With r2SCAN, we obtain for Pd8P (1 0 0) in P4/nmm a specific surface energy of 1.58 J/m².

Calculations on Y3Sn (2 1 1) in Pm-3m with PBE yield a specific surface energy of 1.01 J/m².

With r2SCAN+rVV10, we obtain for La2ThTe3 (0 0 1) in Immm a specific surface energy of 0.58 J/m².

Calculations on cubic yttrium oxide fluoride (2 1 1) in F-43m with r2SCAN yield a specific surface energy of 1.24 J/m².

With r2SCAN, we obtain for Mo5N6 (11-20) in P6_3/mcm a specific surface energy of 2.66 J/m².

With r2SCAN, we obtain for corundum-type dirhodium trioxide (0001) a specific surface energy of 1.60 J/m².

With r2SCAN+rVV10, we obtain for LiPb2Se6 (0 0 1) in I4/mcm a specific surface energy of 0.35 J/m².

With r2SCAN, we obtain for Mg2TiO3 (10-10) in P6_3/mmc a specific surface energy of 1.56 J/m².

Calculations on Li2Ce4N4S3 (1 0 5) in I4/mmm with r2SCAN+rVV10 yield a specific surface energy of 1.04 J/m².

With r2SCAN, we obtain for AcThB2C2 (1 1 -2) in C2/m a specific surface energy of 0.87 J/m².

With vdW-DF-cx, we obtain for Rb2Sn2O3 (0001) in R-3m (different surface termination) (remark: may be polar) a specific surface energy of 0.52 J/m².

Calculations on the (111) surface of LaIrSi2 in Cmcm with r2SCAN yield a specific surface energy of 1.37 J/m².

Calculations on the (103) surface of SrPt2Ge2 in I4/mmm with PBE yield a specific surface energy of 0.61 J/m².

Calculations on AcRh3B (1 1 0) in Pm-3m with r2SCAN+rVV10 yield a specific surface energy of 1.96 J/m².

In experiments on Zr (α (hcp), P63/mmc), the mean surface energy is 1.9 J/m². Calculations on β-zirconium (1 0 0) in Im-3m with r2SCAN yield a specific surface energy of 1.50 J/m².

With r2SCAN, we obtain for ScRh3B2 (20-21) in P6/mmm a specific surface energy of 2.00 J/m².

Calculations on LaSbSe (1 1 0) in I4/mmm with r2SCAN+rVV10 yield a specific surface energy of 0.73 J/m².

Calculations on Ce3B2C3 (0 1 0) in Cmmm with r2SCAN+rVV10 yield a specific surface energy of 1.20 J/m².

Calculations on the (0001) surface of AcSBr in P63mc with r2SCAN+rVV10 yield a specific surface energy of 0.13 J/m².

Calculations on Na3TaBr2F6 (1 1 -1) in P-1 with r2SCAN+rVV10 yield a specific surface energy of 0.26 J/m².

Calculations on the (112) surface of ZrPt5Al2 in P4/mmm with r2SCAN yield a specific surface energy of 1.45 J/m².

With r2SCAN, we obtain for C16 copper dialuminide (1 0 1) a specific surface energy of 1.22 J/m².

Calculations on beta-tungsten diphosphide (0 6 1) with r2SCAN+rVV10 yield a specific surface energy of 2.11 J/m².

Calculations on CsCl-type ruthenium monosilicide (1 1 0) with PBE yield a specific surface energy of 1.59 J/m².

With r2SCAN+D4, we obtain for aluminum oxide bromide (0 0 1) in Pmmn a specific surface energy of 0.10 J/m².

Calculations on BaIn2SiTe6 (1 0 1) in I422 with r2SCAN+rVV10 yield a specific surface energy of 0.35 J/m².

With r2SCAN+rVV10, we obtain for thorium disilicide (0 0 1) in I4_1/amd a specific surface energy of 1.17 J/m².

Calculations on the (101) surface of Nb3Ru2CuSn3 in Imm2 with r2SCAN (remark: may be polar) yield a specific surface energy of 1.84 J/m².

Calculations on AcGaGe (10-12) in P6/mmm with r2SCAN yield a specific surface energy of 0.81 J/m².

With r2SCAN+rVV10, we obtain for the (10-11) surface of NaSnN in P63mc (remark: may be polar) a specific surface energy of 1.00 J/m².

Calculations on Li4PtIn (10-11) in P6/mmm with r2SCAN yield a specific surface energy of 0.76 J/m².

Calculations on ScAl2N3 (1 0 0) in Cmc2_1 with r2SCAN yield a specific surface energy of 1.99 J/m².